Calculated properties

RhAsS in P2₁3; r2SCAN meta-GGA; high-frequency dielectric constant ε_∞ (r2SCAN): 16.81
Pt₅Ge in C2/m; DFT (PBEsol); logarithmic average phonon frequency ω_log: 10.3 meV; twice the first moment of the Eliashberg function α²F(ω): 51 meV²
lambda-lanthanum borate; r2SCAN meta-GGA; κ_lat along the a axis at room temperature from the phonon Boltzmann equation in r2SCAN: 4.08 W/m·K; κ_lat,b (300 K, BTE, r2SCAN): 4.07 W/m·K; c-axis κ_lat at room temperature from first-principles Boltzmann transport (r²SCAN): 4.11 W/m·K; r2SCAN BTE mean free path Λ_50 at 50% thermal conductivity accumulation at room temperature: 16.7 nm; average LTC at room temperature excluding isotope scattering, from r2SCAN Boltzmann transport calculations: 4.48 W/m·K; Γ_4ph/Γ_total of heat-carrying phonons at room temperature (r2SCAN, BTE): 6.7 %
YPdPt4Al2 in I4/mmm; r2SCAN meta-GGA; net magnetization: 0.0 μB per atom
strontium tellurate in Pbcn; r2SCAN+rVV10; E_form: -2.0 eV atom⁻¹
TlLaTe₄ in P4/nbm; r2SCAN+rVV10; E_form: -0.9 eV atom⁻¹
Ir2ZrSi in Cmcm, (130) surface; r2SCAN meta-GGA; surface energy σ: 2.1 J/m²
AgCd2AlS4 in I-42m; AMSET without the carriers' screening of phonons (r2SCAN's bands fitted to HSE06's, with spin-orbit coupling); AMSET-calculated electron mobility μ_e at 600 K: 61 cm²/Vs; n-type PF_max at 600 K calculated with AMSET: 3.4 μW/(cm K²); Seebeck coefficient calculated with AMSET at 600 K and an electron concentration of 10¹⁹ cm⁻³: -198 uV/K; ZT at optimal n-type doping (T = 600 K, assumed κ_L): 0.17; μ_e (AMSET, 600 K, second-best axis): 59 cm²/Vs; polar optical phonon scattering rate of electrons in the pure crystal at 600 K: 116.9 per ps
BaMgCrF₇ in P2₁/c, temperature: 300; Boltzmann equation in PET-OMat, on a structure that the potential relaxed and DFT didn't (remark: without scattering by spins); lattice thermal conductivity along the b axis at room temperature from the Boltzmann transport equation with a machine-learning potential: 1.37 W/m·K; c-axis κ_lat at room temperature from Boltzmann transport with a machine-learned force field: 1.67 W/m·K
Ba₂ZnN₂ in I4/mmm; rev-vdW-DF2; E_form: -0.6 eV atom⁻¹
ReOs₃ in Pm-3m; r2SCAN meta-GGA; E_form: 0.1 eV atom⁻¹
Sc2Mg3Ni2 in Cmmm; r2SCAN meta-GGA; E_form: -0.3 eV atom⁻¹
ordered Hf₀.₇₅Ti₀.₂₅N in R-3m; DFT (PBEsol); E_form: -1.9 eV atom⁻¹
SrCdTl in C2/m; r2SCAN meta-GGA; electrical resistivity at 300 K: 42 micro-ohm cm
Hg3TiS2F6 in P-3m1, (01-11) surface; r2SCAN+U+rVV10; ionization potential (IP): 7.0 eV
La₂Te in I4/mmm; r2SCAN, from the optical spectrum; plasma frequency of the Drude term: 3.46 eV
Ag2P3 in C2/m; r2SCAN meta-GGA; cell volume per atom: 20 Å³/atom
BaZnS2 in Pnma; r2SCAN+rVV10; shear modulus of elasticity: 28 GPa; E: 72 GPa
NaScCl₄ in Pbcn; r2SCAN meta-GGA; κ_lat along the a axis at room temperature from the phonon Boltzmann equation in r2SCAN: 0.63 W/m·K; κ_lat,b (300 K, BTE, r2SCAN): 0.68 W/m·K; c-axis κ_lat at room temperature from first-principles Boltzmann transport (r²SCAN): 1.10 W/m·K; r2SCAN BTE mean free path Λ_50 at 50% thermal conductivity accumulation at room temperature: 7.2 nm; average LTC at room temperature excluding isotope scattering, from r2SCAN Boltzmann transport calculations: 0.81 W/m·K; Γ_4ph/Γ_total of heat-carrying phonons at room temperature (r2SCAN, BTE): 16.0 %
ordered In₀.₂₅Al₀.₇₅Sb in P-43m; r2SCAN, on the structure from HSEsol; ion-clamped dielectric constant from the r2SCAN meta-GGA: 10.84
ZnBeTe₂ in P-4m2; r2SCAN's bands fitted to HSE06's (with spin-orbit coupling); HSE06 band gap of the underlying bands, including spin–orbit coupling: 2.15 eV
LaGeSi in Imma; r2SCAN meta-GGA; cell volume per atom: 23 Å³/atom
TiW₃ in Fm-3m; the Boltzmann equation for a metal (on r2SCAN's electron-phonon coupling, with PBEsol's spin-orbit correction); electron MFP at room temperature (r²SCAN, incl. SOC correction if any): 8.7 nm; phonon-limited electrical resistivity at room temperature (r2SCAN, including any spin-orbit correction): 8.33 micro-ohm cm; r2SCAN resistivity of a square wire of width 8 nm at room temperature, including any spin-orbit correction: 17.3 micro-ohm cm; Drude relaxation time at room temperature (r2SCAN, with any spin-orbit correction): 11.4 fs; maximum-to-minimum directional resistivity ratio from r2SCAN with any spin-orbit coupling correction: 1.00; electrical resistivity due to phonon scattering at room temperature in the direction of highest conductivity (r²SCAN plus any spin-orbit coupling correction): 8.33 micro-ohm cm
Au₃SnAs₇ in P2₁/m; r2SCAN meta-GGA; E_form: 0.0 eV atom⁻¹